## bare TiN(100), tricarbonyl(trimethylenemethane)ruthenium adsorbed on a full inhibitor layer of phenylphosphonic acid (bound by PhPO3H2 → PC6H6O3* + ½ H2; 4.5 per nm²), less one molecule per cell,, 1.78 nm² cell
transition-state theory on r2SCAN+rVV10 results
remark: not checked against measurements; with estimated vibrations
Arrhenius E_des for intact molecular desorption at 250 °C: 0.49 eV
log10 of the prefactor of molecular desorption in s⁻¹ at 250 °C: 17.6
base-10 logarithm of the rate constant for desorption of the intact molecule in s⁻¹ at 150 °C: 11.7
base-10 logarithm of the rate constant for desorption of the intact molecule in s⁻¹ at 250 °C: 12.9

## amorphous HfO2 with 6.7 OH per nm², reaction O-H* + Hf(NMe2)4 → O-Hf(NMe2)3* + HNMe2 (Hf(NMe2)4 = tetrakis(dimethylamido)hafnium) at a full inhibitor layer of pyrrole (bound by pyrrole + OH* → C4H4N* + H2O; 3.3 per nm²), less one molecule per cell,, 1.19 nm² cell, gas at 10 Pa
transition-state theory on HSE06-D3(BJ)//r2SCAN+rVV10 results
remark: not checked against measurements; one patch of a glass that a learned potential made; the top may be a constrained point on the way into the layer; with estimated vibrations
Arrhenius Ea of the reaction from the adsorbed state at 250 °C: 0.34 eV
log10 of the rate constant from the adsorbed state in s⁻¹ at 250 °C: 5.6
log10 of the backward rate constant (s⁻¹) at 250 °C: 1.6
log10 of the reactive sticking probability at 250 °C: -1.1

## α-cristobalite SiO2(101) with 4.9 Si-H per nm², bis(ethylbenzene)molybdenum adsorbed, 1.63 nm² cell
transition-state theory on HSE06-D3(BJ)//r2SCAN+rVV10 results
remark: not checked against measurements
base-10 logarithm of the rate constant for desorption of the intact molecule in s⁻¹ at 150 °C: 10.3
base-10 logarithm of the rate constant for desorption of the intact molecule in s⁻¹ at 250 °C: 11.8
base-10 logarithm of the rate constant for desorption of the intact molecule in s⁻¹ at 350 °C: 12.8

## clean Cu(110) surface, reaction C4H9S* → C4H9* + S* at a full inhibitor layer of butanethiol (bound by BuSH → C4H9S* + ½ H2; 5.6 per nm²), 1.08 nm² periodic slab model
transition-state theory on rev-vdW-DF2//r2SCAN+rVV10 results
remark: r2SCAN+rVV10 missed its lab check on layers' densities and losses; a surface atom is also pulled from its site; other bonds change too; the products may lie far above their lowest places; with estimated vibrations
log10 of the backward rate constant (s⁻¹) at 250 °C: 5.2

## bare W(110), reaction [C4H9S]* + Mo(MeCp)(CO)2(NO) → MeCp* + [C4H9S]Mo(CO)2(NO) (Mo(MeCp)(CO)2(NO) = dicarbonyl(methylcyclopentadienyl)(nitrosyl)molybdenum) at a full inhibitor layer of butanethiol (bound by BuSH → C4H9S* + ½ H2; 6.1 per nm²), 1.48 nm² cell, gas at 10 Pa
transition-state theory on r2SCAN+rVV10 results
remark: not checked against measurements; a structure isn't fully relaxed; an inhibitor lifts off the surface, over an unknown barrier; from a constrained structure, not a true saddle; includes a rearrangement of the surface; other bonds change too; the final products' energy is unknown; the top may be a constrained point on the way into the layer; with estimated vibrations
log10 of the net turnover frequency in s⁻¹ at 150 °C, neglecting competing reactions: -57.0
log10 of the net turnover frequency in s⁻¹ at 250 °C, neglecting competing reactions: -47.1
log10 of the net turnover frequency in s⁻¹ at 350 °C, neglecting competing reactions: -40.3

## clean Ru(0001) surface, reaction Hf(NMe2)4 → C8H23HfN4* + H* (by C-H scission; Hf(NMe2)4 = tetrakis(dimethylamido)hafnium) at a full inhibitor layer of 1-hexene (bound by BuCHCH2 → C6H11* + ½ H2; 4.4 per nm²), less one molecule per cell,, 1.57 nm² periodic slab model
r2SCAN+rVV10 results
q_Bader of the reacting Ru atom at the transition state: 0.07 e
q_Bader of the reacting C atom at the transition state: 0.22 e
q_Bader of the reacting H atom at the transition state: -0.04 e